Simulation summary

At the r²SCAN level, an Si2=N• dangling bond near the Si3N4/polar Al0.25Ga0.75N interfaces (2.4 Å into the amorphous Si3N4 from interface 2, the N face, (000-1), of Al0.25Ga0.75N against Si3N4, total charge 0, reaction: N-H + H′2 → N-H′ + HH′) (remark: one path at one site in one model; an end point may not be fully relaxed; more than one step, with one saddle converged; the path dips below its end; only H's modes are counted; not checked against measurements) shows a ΔZPE of the forward barrier for H of -0.025 eV, a ZPE correction to the forward barrier (D) of -0.018 eV, a ΔE_ZPE,rev (H) of -0.025 eV, a zero-point vibrational energy correction to the reverse activation barrier, deuterium isotope of -0.018 eV, a ΔE_ZPE (reaction, H) of 0.000 eV and a ZPE(final state) − ZPE(initial state), D isotope of 0.000 eV.
At the r²SCAN level, a Si dangling bond (backed by three Si, a model of the Pb1 centre) near the interface of structural model 3 of the Si(001)/SiO2 interface (1.0 Å into the Si from interface 1, total charge -1, reaction: Si-H → bare Si + H in a nearby bond) (remark: one path at one site in one model; the bonds that change differ from those named; only H's modes are counted; the same calculation in HSE06 missed its lab check) shows a ΔZPE of the forward barrier for H of -0.140 eV, a ZPE correction to the forward barrier (D) of -0.099 eV, a ΔE_ZPE,rev (H) of -0.104 eV, a zero-point vibrational energy correction to the reverse activation barrier, deuterium isotope of -0.074 eV, a ΔE_ZPE (reaction, H) of -0.036 eV and a ZPE(final state) − ZPE(initial state), D isotope of -0.025 eV.
At the r²SCAN level, V_O defect in the interface region of GeO2 on Ge(001) (1.9 Å into the amorphous GeO2 from interface 1, total charge +1, reaction: Ge-H-Ge → Ge-Ge + H on a nearby anion) (remark: one path at one site in one model; the products have a lower arrangement; only H's modes are counted; not checked against measurements) shows a ΔZPE of the forward barrier for H of -0.070 eV, a ZPE correction to the forward barrier (D) of -0.049 eV, a ΔE_ZPE,rev (H) of -0.179 eV, a zero-point vibrational energy correction to the reverse activation barrier, deuterium isotope of -0.126 eV, a ΔE_ZPE (reaction, H) of 0.109 eV and a ZPE(final state) − ZPE(initial state), D isotope of 0.077 eV.
According to r²SCAN, a two-Si-backed N dangling-bond trap near the Si2N2O-on-Si(001) interface (4.7 Å into the amorphous Si2N2O from interface 2, total charge 0, reaction: N• + H2 → N-H + H) (remark: one path at one site in one model; the released atom ends up bonded, not free; r2SCAN's zero-point terms may not suit the hybrids; only H's modes are counted; not checked against measurements) has a ΔZPE of the forward barrier for H of -0.127 eV, a ZPE correction to the forward barrier (D) of -0.090 eV, a ΔE_ZPE,rev (H) of -0.126 eV, a zero-point vibrational energy correction to the reverse activation barrier, deuterium isotope of -0.089 eV, a ΔE_ZPE (reaction, H) of -0.001 eV and a ZPE(final state) − ZPE(initial state), D isotope of -0.001 eV.
At the r²SCAN level, an As dangling bond (backed by two Ga and one Al) near the interface of Al2O3 on As-terminated GaAs(001) (1.0 Å into the GaAs from interface 2, the lower As-terminated (001) face of GaAs against Al2O3, total charge 0, reaction: As-H → bare As + H on a nearby anion) (remark: one path at one site in one model; only H's modes are counted; not checked against measurements) shows a ΔZPE of the forward barrier for H of -0.058 eV, a ZPE correction to the forward barrier (D) of -0.041 eV, a ΔE_ZPE,rev (H) of -0.162 eV, a zero-point vibrational energy correction to the reverse activation barrier, deuterium isotope of -0.115 eV, a ΔE_ZPE (reaction, H) of 0.105 eV and a ZPE(final state) − ZPE(initial state), D isotope of 0.074 eV.
According to r²SCAN, an AsGaIn≡As• centre near the interface of Al2O3 on As-terminated In0.5Ga0.5As(001) (1.4 Å into the In0.5Ga0.5As from interface 2, the lower As-terminated (001) face of In0.5Ga0.5As against Al2O3, total charge -1, reaction: As-H → H in one of that atom's back bonds) (remark: one path at one site in one model; an end point may not be fully relaxed; only H's modes are counted; not checked against measurements) has a ΔZPE of the forward barrier for H of -0.051 eV, a ZPE correction to the forward barrier (D) of -0.036 eV, a ΔE_ZPE,rev (H) of 0.006 eV, a zero-point vibrational energy correction to the reverse activation barrier, deuterium isotope of 0.004 eV, a ΔE_ZPE (reaction, H) of -0.056 eV and a ZPE(final state) − ZPE(initial state), D isotope of -0.040 eV.
According to r²SCAN, three-coordinated Si defect (2 × Si, 1 × O neighbors) near the interface of Si(001) with HfO2 (0.4 Å into the Si from interface 1, the upper (001) face of Si against HfO2, total charge 0, reaction: Si-H → bare Si + H in a nearby bond) (remark: one path at one site in one model; the products have a lower arrangement; only H's modes are counted, with one too many at the saddle; the same calculation in HSE06 missed its lab check) has a ΔZPE of the forward barrier for H of -0.048 eV, a ZPE correction to the forward barrier (D) of -0.034 eV, a ΔE_ZPE,rev (H) of -0.008 eV, a zero-point vibrational energy correction to the reverse activation barrier, deuterium isotope of -0.005 eV, a ΔE_ZPE (reaction, H) of -0.041 eV and a ZPE(final state) − ZPE(initial state), D isotope of -0.029 eV.
At the r²SCAN level, oxygen vacancy near the a-Al2O3/a-SiO2 interface (1.2 Å into the amorphous Al2O3 from interface 2, total charge +1, reaction: H in the O vacancy → the vacancy + H on a nearby anion) (remark: one path at one site in one model; may include a change elsewhere in the stack; more than one step, with one saddle converged; only H's modes are counted; not checked against measurements) shows a ΔZPE of the forward barrier for H of -0.078 eV, a ZPE correction to the forward barrier (D) of -0.055 eV, a ΔE_ZPE,rev (H) of -0.144 eV, a zero-point vibrational energy correction to the reverse activation barrier, deuterium isotope of -0.102 eV, a ΔE_ZPE (reaction, H) of 0.067 eV and a ZPE(final state) − ZPE(initial state), D isotope of 0.047 eV.
According to r²SCAN, V_O near the a-SiO2/β-Ga2O3(-201) interface (5.1 Å into the amorphous SiO2 from interface 1, total charge 0, reaction: Si-Si + H2O → Si-OH + H-Si) (remark: one path at one site in one model; an end point may not be fully relaxed; the path dips below its end; only H's modes are counted, with one too many at the saddle; not checked against measurements) has a ΔZPE of the forward barrier for H of -0.109 eV, a ZPE correction to the forward barrier (D) of -0.077 eV, a ΔE_ZPE,rev (H) of -0.046 eV, a zero-point vibrational energy correction to the reverse activation barrier, deuterium isotope of -0.032 eV, a ΔE_ZPE (reaction, H) of -0.063 eV and a ZPE(final state) − ZPE(initial state), D isotope of -0.045 eV.
At the r²SCAN level, a Si dangling bond (backed by two Si and one Ge, a centre of the Pb family) near the interface of SiO2 on pseudomorphic Si0.5Ge0.5(001) with the in-plane lattice constant of Si (0.9 Å into the Si0.5Ge0.5 from interface 1, total charge 0, reaction: Si-H + HF → Si-F + H2) (remark: one path at one site in one model; the products have a lower arrangement; only H's modes are counted; not checked against measurements) shows a ΔZPE of the forward barrier for H of -0.128 eV, a ZPE correction to the forward barrier (D) of -0.090 eV, a ΔE_ZPE,rev (H) of -0.009 eV, a zero-point vibrational energy correction to the reverse activation barrier, deuterium isotope of -0.007 eV, a ΔE_ZPE (reaction, H) of -0.118 eV and a ZPE(final state) − ZPE(initial state), D isotope of -0.084 eV.
According to r²SCAN+rVV10, an O dangling bond (backed by one Hf) near the interface of amorphous HfO2 on monolayer WS2 (1.4 Å into the amorphous HfO2 from interface 1, total charge 0, reaction: O-H → bare O + H on a nearby anion) (remark: one path at one site in one model; the end is hardly a minimum; only H's modes are counted, with one too many at the saddle; not checked against measurements) has a ΔZPE of the forward barrier for H of -0.059 eV, a ZPE correction to the forward barrier (D) of -0.042 eV, a ΔE_ZPE,rev (H) of -0.051 eV, a zero-point vibrational energy correction to the reverse activation barrier, deuterium isotope of -0.036 eV, a ΔE_ZPE (reaction, H) of -0.008 eV and a ZPE(final state) − ZPE(initial state), D isotope of -0.006 eV.
According to r²SCAN, a C dangling bond (backed by three Si) near the interface of SiO2 on the polar faces of 4H-SiC (model 3) (0.8 Å into the 4H-SiC from interface 2, the C face, (000-1), of 4H-SiC against SiO2, total charge 0, reaction: C-H → bare C + H on a nearby anion) (remark: one path at one site in one model; the end is hardly a minimum; only H's modes are counted, with one too many at the saddle; the same calculation in HSE06 missed its lab check) has a ΔZPE of the forward barrier for H of -0.003 eV, a ZPE correction to the forward barrier (D) of -0.002 eV, a ΔE_ZPE,rev (H) of -0.016 eV, a zero-point vibrational energy correction to the reverse activation barrier, deuterium isotope of -0.011 eV, a ΔE_ZPE (reaction, H) of 0.013 eV and a ZPE(final state) − ZPE(initial state), D isotope of 0.009 eV.